LAK on r²SCAN geometries run on amorphous multicomponent oxide with In, Ga and Zn cations in a mole ratio of 2:3:1, O atom (bonded to 2 Ga and 1 Zn; 3.91 Å from the defect) at an O vacancy (charge 0; the missing O was bonded to 2 In, 1 Ga and 1 Zn; nearest metals Zn at 1.6 Å, Ga at 1.7 Å, In at 2.4 Å, In at 2.6 Å and In at 3.5 Å) (remark: such values missed their lab check; a learned potential made the glass) finished: C_Q (e²qQ/h) of ¹⁷O = 3.81 MHz